When an isolated pair of neutral Sr and Cs atoms (lowest electronic state found) is calculated with scalar-relativistic r2SCAN, the gap from the lowest to the next electron configuration found with the atoms 3.25 Å apart is 0.38 eV, the gap from the lowest to the next electron configuration found with the atoms 3.5 Å apart is 0.22 eV, the gap from the lowest to the next electron configuration found with the atoms 3.75 Å apart is 0.02 eV, the gap from the lowest to the next electron configuration found with the atoms 4 Å apart is 0.16 eV and the gap from the lowest to the next electron configuration found with the atoms 4.4 Å apart is 0.39 eV. We ran scalar-relativistic r2SCAN on an isolated neutral Pd–Lu atom pair (in the lowest electronic state located) and found that its gap from the lowest to the next electron configuration found with the atoms 0.9 Å apart is 0.11 eV, its gap from the lowest to the next electron configuration found with the atoms 1 Å apart is 0.14 eV, its gap from the lowest to the next electron configuration found with the atoms 1.1 Å apart is 0.38 eV, its gap from the lowest to the next electron configuration found with the atoms 1.2 Å apart is 0.28 eV, its gap from the lowest to the next electron configuration found with the atoms 1.3 Å apart is 0.07 eV and its gap from the lowest to the next electron configuration found with the atoms 1.4 Å apart is 0.15 eV. When an isolated neutral As–Xe atom pair (in the lowest electronic state located) is calculated with scalar-relativistic r2SCAN, the gap from the lowest to the next electron configuration found with the atoms 0.7 Å apart is 0.59 eV, the gap from the lowest to the next electron configuration found with the atoms 0.8 Å apart is 0.57 eV, the gap from the lowest to the next electron configuration found with the atoms 2.4 Å apart is 0.74 eV, the gap from the lowest to the next electron configuration found with the atoms 2.6 Å apart is 0.01 eV and the gap from the lowest to the next electron configuration found with the atoms 2.8 Å apart is 0.60 eV. We ran scalar-relativistic r2SCAN on an isolated neutral Ag–W atom pair (in the lowest electronic state located) and found that its gap from the lowest to the next electron configuration found with the atoms 0.4 Å apart is 0.02 eV, its gap from the lowest to the next electron configuration found with the atoms 0.45 Å apart is 0.67 eV, its gap from the lowest to the next electron configuration found with the atoms 0.5 Å apart is 0.61 eV, its gap from the lowest to the next electron configuration found with the atoms 0.6 Å apart is 0.40 eV, its gap from the lowest to the next electron configuration found with the atoms 0.7 Å apart is 0.04 eV and its gap from the lowest to the next electron configuration found with the atoms 0.8 Å apart is 0.19 eV. We ran scalar-relativistic r2SCAN on an isolated neutral O–Pt atom pair (in the lowest electronic state located) and found that its gap from the lowest to the next electron configuration found with the atoms 0.35 Å apart is 0.40 eV, its gap from the lowest to the next electron configuration found with the atoms 0.4 Å apart is 0.84 eV, its gap from the lowest to the next electron configuration found with the atoms 0.45 Å apart is 0.58 eV, its gap from the lowest to the next electron configuration found with the atoms 0.5 Å apart is 0.02 eV, its gap from the lowest to the next electron configuration found with the atoms 0.8 Å apart is 0.95 eV and its gap from the lowest to the next electron configuration found with the atoms 0.9 Å apart is 0.88 eV. When an isolated neutral Kr–Lu atom pair (in the lowest electronic state located) is calculated with scalar-relativistic r2SCAN, the gap from the lowest to the next electron configuration found with the atoms 2 Å apart is 0.15 eV, the gap from the lowest to the next electron configuration found with the atoms 2.2 Å apart is 0.08 eV, the gap from the lowest to the next electron configuration found with the atoms 2.4 Å apart is 0.01 eV, the gap from the lowest to the next electron configuration found with the atoms 2.6 Å apart is 0.04 eV, the gap from the lowest to the next electron configuration found with the atoms 2.8 Å apart is 0.07 eV and the gap from the lowest to the next electron configuration found with the atoms 3 Å apart is 0.08 eV. When an isolated neutral Pd–I atom pair (in the lowest electronic state located) is calculated with scalar-relativistic r2SCAN, the gap from the lowest to the next electron configuration found with the atoms 0.35 Å apart is 0.15 eV, the gap from the lowest to the next electron configuration found with the atoms 0.4 Å apart is 0.02 eV, the gap from the lowest to the next electron configuration found with the atoms 0.45 Å apart is 0.29 eV, the gap from the lowest to the next electron configuration found with the atoms 0.6 Å apart is 0.64 eV, the gap from the lowest to the next electron configuration found with the atoms 0.7 Å apart is 0.42 eV and the gap from the lowest to the next electron configuration found with the atoms 0.8 Å apart is 0.09 eV. We ran scalar-relativistic r2SCAN on an isolated neutral Te–I atom pair (in the lowest electronic state located) and found that its gap from the lowest to the next electron configuration found with the atoms 0.35 Å apart is 0.01 eV, its gap from the lowest to the next electron configuration found with the atoms 0.6 Å apart is 0.33 eV, its gap from the lowest to the next electron configuration found with the atoms 0.7 Å apart is 0.07 eV, its gap from the lowest to the next electron configuration found with the atoms 0.9 Å apart is 0.35 eV and its gap from the lowest to the next electron configuration found with the atoms 1 Å apart is 0.93 eV. We ran scalar-relativistic r2SCAN on an isolated neutral Au–Pb atom pair (in the lowest electronic state located) and found that its gap from the lowest to the next electron configuration found with the atoms 0.45 Å apart is 0.79 eV, its gap from the lowest to the next electron configuration found with the atoms 1.3 Å apart is 0.60 eV, its gap from the lowest to the next electron configuration found with the atoms 1.5 Å apart is 0.07 eV and its gap from the lowest to the next electron configuration found with the atoms 1.6 Å apart is 0.60 eV. We ran scalar-relativistic r2SCAN on an isolated neutral Zr–Sn atom pair (in the lowest electronic state located) and found that its gap from the lowest to the next electron configuration found with the atoms 2.4 Å apart is 0.01 eV. When an isolated pair of neutral Kr and Rh atoms (lowest electronic state found) is calculated with scalar-relativistic r2SCAN, the gap from the lowest to the next electron configuration found with the atoms 2.8 Å apart is 0.10 eV and the gap from the lowest to the next electron configuration found with the atoms 3 Å apart is 0.07 eV. When an isolated neutral N–Ne atom pair (in the lowest electronic state located) is calculated with scalar-relativistic r2SCAN, the gap from the lowest to the next electron configuration found with the atoms 0.7 Å apart is 0.09 eV, the gap from the lowest to the next electron configuration found with the atoms 1.4 Å apart is 0.96 eV and the gap from the lowest to the next electron configuration found with the atoms 1.5 Å apart is 0.16 eV. We ran scalar-relativistic r2SCAN on an isolated neutral Ne–Lu atom pair (in the lowest electronic state located) and found that its gap from the lowest to the next electron configuration found with the atoms 0.35 Å apart is 0.59 eV, its gap from the lowest to the next electron configuration found with the atoms 0.7 Å apart is 0.17 eV, its gap from the lowest to the next electron configuration found with the atoms 0.9 Å apart is 0.18 eV, its gap from the lowest to the next electron configuration found with the atoms 1 Å apart is 0.97 eV, its gap from the lowest to the next electron configuration found with the atoms 1.1 Å apart is 0.83 eV and its gap from the lowest to the next electron configuration found with the atoms 1.2 Å apart is 0.73 eV. We ran scalar-relativistic r2SCAN on an isolated neutral Mo–Bi atom pair (in the lowest electronic state located) and found that its gap from the lowest to the next electron configuration found with the atoms 1.5 Å apart is 0.18 eV, its gap from the lowest to the next electron configuration found with the atoms 1.6 Å apart is 0.08 eV and its gap from the lowest to the next electron configuration found with the atoms 1.8 Å apart is 0.74 eV. We ran scalar-relativistic r2SCAN on an isolated neutral Na–Ti atom pair (in the lowest electronic state located) and found that its gap from the lowest to the next electron configuration found with the atoms 1.1 Å apart is 0.61 eV, its gap from the lowest to the next electron configuration found with the atoms 1.2 Å apart is 0.05 eV, its gap from the lowest to the next electron configuration found with the atoms 1.3 Å apart is 0.38 eV, its gap from the lowest to the next electron configuration found with the atoms 1.4 Å apart is 0.66 eV, its gap from the lowest to the next electron configuration found with the atoms 1.5 Å apart is 0.80 eV and its gap from the lowest to the next electron configuration found with the atoms 1.6 Å apart is 0.82 eV. When an isolated neutral Na–Se atom pair (in the lowest electronic state located) is calculated with scalar-relativistic r2SCAN, the gap from the lowest to the next electron configuration found with the atoms 0.25 Å apart is 0.99 eV, the gap from the lowest to the next electron configuration found with the atoms 1.8 Å apart is 0.59 eV, the gap from the lowest to the next electron configuration found with the atoms 2 Å apart is 0.03 eV and the gap from the lowest to the next electron configuration found with the atoms 2.2 Å apart is 0.30 eV.